amorphous Ga-Zn-O with Ga:Zn = 1:2, Zn atom (neighbours O at 1.96, 1.98, 1.99 and 2.20 Å; nearest metal Zn at 2.87 Å; 1.9 Å from the defect) at an O vacancy (charge +1; the missing O was bonded to 1 Ga and 2 Zn; nearest metals Ga at 1.7 Å, Zn at 1.9 Å, Zn at 2.3 Å, Ga at 3.0 Å and Ga at 3.5 Å) by HSE06 on r²SCAN geometries (remark: not checked against measurements; a learned potential made the glass; the isotropic part lacks core polarization; this form is never the stable one in HSE06) => isotropic ⁶⁷Zn hyperfine coupling 94.0 MHz, principal ⁶⁷Zn hyperfine value (smallest in size) 87.0 MHz, principal ⁶⁷Zn hyperfine value (middle in size) 90.0 MHz, principal ⁶⁷Zn hyperfine value (largest in size) 106 MHz
amorphous 1:4:1 indium-gallium-zinc oxide, Zn atom (neighbours O at 1.82, 1.97 and 1.99 Å; nearest metal Zn at 2.78 Å; 2.02 Å from the defect) at an O vacancy (charge +1; the missing O was bonded to 1 Ga and 2 Zn; nearest metals Ga at 1.8 Å, Zn at 2.0 Å, Zn at 2.3 Å, Ga at 3.2 Å and Ga at 3.5 Å) by HSE06 on r²SCAN geometries (remark: not checked against measurements; a learned potential made the glass; the isotropic part lacks core polarization; this form is never the stable one in HSE06) => isotropic ⁶⁷Zn hyperfine coupling 54.0 MHz, principal ⁶⁷Zn hyperfine value (smallest in size) 48.3 MHz, principal ⁶⁷Zn hyperfine value (middle in size) 52.7 MHz, principal ⁶⁷Zn hyperfine value (largest in size) 60.9 MHz
amorphous Ga-Zn-O with Ga:Zn = 1:1, Zn atom (neighbours O at 1.87, 1.94, 2.04 and 2.28 Å; nearest metal Zn at 2.84 Å; 3.22 Å from the defect) at an O vacancy (charge +1; the missing O was bonded to 1 Ga and 2 Zn; nearest metals Ga at 1.5 Å, Zn at 2.1 Å, Zn at 2.2 Å, Ga at 2.9 Å and Ga at 3.2 Å) by DFT (r2SCAN) (remark: not checked against measurements; a learned potential made the glass; the isotropic part lacks core polarization; this form is never the stable one in HSE06) => isotropic ⁶⁷Zn hyperfine coupling 16.6 MHz, principal ⁶⁷Zn hyperfine value (smallest in size) 15.9 MHz, principal ⁶⁷Zn hyperfine value (middle in size) 16.3 MHz, principal ⁶⁷Zn hyperfine value (largest in size) 17.7 MHz
amorphous 1:1:2 indium-gallium-zinc oxide, Zn atom (neighbours O at 1.88, 1.93 and 2.26 Å; H at 1.67 and 1.69 Å; nearest metal Ga at 2.78 Å; 1.67 Å from the defect) at an O vacancy holding two H (charge +1; as two H on metals; the missing O was bonded to 1 In and 3 Zn; nearest metals Zn at 1.8 Å, Zn at 2.1 Å, In at 2.1 Å, Zn at 2.6 Å and Zn at 3.5 Å) by DFT (r2SCAN) (remark: a learned potential made the glass; the isotropic part lacks core polarization; this form is never the stable one in HSE06) => isotropic ⁶⁷Zn hyperfine coupling -59.0 MHz, principal ⁶⁷Zn hyperfine value (smallest in size) -46.2 MHz, principal ⁶⁷Zn hyperfine value (middle in size) -52.6 MHz, principal ⁶⁷Zn hyperfine value (largest in size) -78.2 MHz
amorphous InGaZnO4 (cooled at 3 K/ps), Zn atom (neighbours O at 1.94, 1.97, 2.02 and 2.06 Å; H at 1.81 Å; nearest metal Ga at 2.85 Å; 1.81 Å from the defect) at interstitial H (charge 0; as H on metal; nearest metals Zn at 1.8 Å, Zn at 1.9 Å, Ga at 2.5 Å, Zn at 2.8 Å and Ga at 3.2 Å) by DFT (r2SCAN) (remark: a learned potential made the glass; the structure isn't a minimum in HSE06; the isotropic part lacks core polarization; this form is never the stable one in HSE06) => isotropic ⁶⁷Zn hyperfine coupling -66.4 MHz, principal ⁶⁷Zn hyperfine value (smallest in size) -52.3 MHz, principal ⁶⁷Zn hyperfine value (middle in size) -63.5 MHz, principal ⁶⁷Zn hyperfine value (largest in size) -83.4 MHz
amorphous In-Zn-O with In:Zn = 1:2, Zn atom (neighbours O at 1.91, 1.93 and 2.05 Å; nearest metal Zn at 2.93 Å; 1.86 Å from the defect) at an O vacancy (charge +1; the missing O was bonded to 1 In and 2 Zn; nearest metals Zn at 1.9 Å, Zn at 1.9 Å, In at 2.1 Å, Zn at 3.3 Å and Zn at 3.4 Å) by DFT (r2SCAN) (remark: not checked against measurements; a learned potential made the glass; the isotropic part lacks core polarization; this form is never the stable one in HSE06) => isotropic ⁶⁷Zn hyperfine coupling 102 MHz, principal ⁶⁷Zn hyperfine value (smallest in size) 92.0 MHz, principal ⁶⁷Zn hyperfine value (middle in size) 98.0 MHz, principal ⁶⁷Zn hyperfine value (largest in size) 115 MHz
amorphous 1:3:2 indium-gallium-zinc oxide, Zn atom (neighbours O at 1.89, 1.94 and 1.99 Å; H at 1.68 Å; nearest metal Ga at 3.16 Å; 1.68 Å from the defect) at an O vacancy holding one H (charge 0; as H on metal; the missing O was bonded to 2 Ga and 1 Zn; nearest metals Ga at 1.6 Å, Ga at 1.9 Å, Zn at 2.2 Å, Ga at 3.2 Å and Ga at 3.3 Å) by HSE06 on r²SCAN geometries (remark: not checked against measurements; a learned potential made the glass; the isotropic part lacks core polarization; this form is never the stable one in HSE06) => isotropic ⁶⁷Zn hyperfine coupling 75.5 MHz, principal ⁶⁷Zn hyperfine value (smallest in size) 68.9 MHz, principal ⁶⁷Zn hyperfine value (middle in size) 70.3 MHz, principal ⁶⁷Zn hyperfine value (largest in size) 87.2 MHz
amorphous 1:3:6 indium-gallium-zinc oxide, Zn atom (neighbours O at 1.89, 1.91, 2.12 and 2.15 Å; H at 1.71 Å; nearest metal Ga at 2.85 Å; 1.71 Å from the defect) at interstitial H (charge 0; as H on metal; nearest metals Zn at 1.7 Å, Zn at 1.7 Å, Ga at 2.5 Å, Zn at 2.9 Å and In at 3.4 Å) by DFT (r2SCAN) (remark: a learned potential made the glass; the structure isn't a minimum in HSE06; the isotropic part lacks core polarization; this form is never the stable one in HSE06) => isotropic ⁶⁷Zn hyperfine coupling -55.1 MHz, principal ⁶⁷Zn hyperfine value (smallest in size) -35.3 MHz, principal ⁶⁷Zn hyperfine value (middle in size) -57.8 MHz, principal ⁶⁷Zn hyperfine value (largest in size) -72.0 MHz